compound & space group & system & experiment & theory & result \\
\hline
Sb$_{2}$STe$_{2}$ & - & two-dimensional structure, under an in-plane biaxial strain of +0.75% & - & HSE06 & calculated band-gap energy 1.15 eV \\
cerium boride CeB$_{6}$ & Pm$\bar{3}$m & - & formation enthalpy = -0.5206 eV/atom (298 K) & PBE & formation energy from the elements -0.52 eV atom⁻¹ \\
Sc3YB2N6 & Cm & - & - & PBEsol & atomic volume 14.5 A^3/atom \\
Al$_{4}$Sb$_{3}$As & P$\bar{4}$3m & - & - & r2SCAN & formation energy from the elements -0.32 eV atom⁻¹ \\